{"compound": "GaPOSe3", "space_group": "P1", "method": "DFT (PBEsol)", "θD^el [K]": 222.1}
{"compound": "trigonal Ba2Cd2O2SeTe", "space_group": "P3m1, trigonal", "method": "DFT (PBEsol)", "θD^el [K]": 207.1}
{"compound": "orthorhombic Ti3Ir2CuGaAl2", "space_group": "Amm2, orthorhombic", "method": "DFT (PBEsol)", "θD^el [K]": 433.1}
{"compound": "monoclinic In2Al2N3Sb", "space_group": "Pm, monoclinic", "method": "PET-OMat-S (machine-learned potential)", "θD^el [K]": 346.0}
{"compound": "monoclinic ordered Cs1.5Rb0.5CuAs0.5P0.5", "space_group": "Pm, monoclinic", "method": "PET-OMAD-S (machine-learned potential)", "θD^el [K]": 129.6}
{"compound": "orthorhombic TaNbAsN", "space_group": "Pmm2, orthorhombic", "method": "DFT (PBEsol)", "θD^el [K]": 476.1}
{"compound": "monoclinic Ba2PbSnO6", "space_group": "C2/m, monoclinic", "method": "DFT (PBEsol)", "θD^el [K]": 320.0}
{"compound": "tetragonal CaBeSi2As4", "space_group": "I-4, tetragonal", "method": "DFT (PBEsol)", "θD^el [K]": 175.2}
{"compound": "tetragonal silver zinc iodide", "space_group": "P-42m, tetragonal", "method": "DFT (PBEsol)", "θD^el [K]": 116.4}
{"compound": "orthorhombic In6P5As", "space_group": "Pmm2, orthorhombic", "method": "GFN1-xTB (tight binding)", "θD^el [K]": 241.9}
{"compound": "trigonal KSnAs", "space_group": "P3m1, trigonal", "method": "HSE06 hybrid DFT", "θD^el [K]": 208.8}
{"compound": "Sr3Lu4O9", "space_group": "R3", "method": "DFT (PBEsol)", "θD^el [K]": 364.2}
{"compound": "tetragonal ScAl2Si", "space_group": "I4/mmm, tetragonal", "method": "HSE06 hybrid DFT", "θD^el [K]": 627.1}
{"compound": "orthorhombic Ga3GeSe2", "space_group": "Immm, orthorhombic", "method": "HSE06 hybrid DFT", "θD^el [K]": 309.7}
{"compound": "monoclinic Ag2Te2Se", "space_group": "C2/m, monoclinic", "method": "HSE06 hybrid DFT", "θD^el [K]": 109.4}
{"compound": "In3AlAs3Sb", "space_group": "Pmm2", "method": "PET-MAD-S 1.6 (machine-learned potential)", "θD^el [K]": 247.5}
{"compound": "CsIrS2", "space_group": "R3m", "method": "DFT (PBEsol)", "θD^el [K]": 282.0}
{"compound": "rhombohedral HgZn2S3", "space_group": "R3m, rhombohedral", "method": "DFT-LDA", "θD^el [K]": 254.7}
{"compound": "trigonal Sc2O2Se", "space_group": "P-3m1, trigonal", "method": "DFT (PBEsol)", "θD^el [K]": 545.4}
{"compound": "orthorhombic Ti5Mo3", "space_group": "Cmmm, orthorhombic", "method": "DFT (PBEsol)", "θD^el [K]": 320.1}
{"compound": "monoclinic ordered CaHf0.5Zr0.5P2", "space_group": "P2/m, monoclinic", "method": "PET-MAD-S 1.6 (machine-learned potential)", "θD^el [K]": 423.3}
{"compound": "TlCdRhCl6", "space_group": "P312", "method": "optB88-vdW", "θD^el [K]": 147.4}
{"compound": "monoclinic Sr2LuBiO6", "space_group": "C2/m, monoclinic", "method": "DFT (PBEsol)", "θD^el [K]": 400.6}
{"compound": "trigonal AuSnSb", "space_group": "P3m1, trigonal", "method": "vdW-DF-cx", "θD^el [K]": 148.2}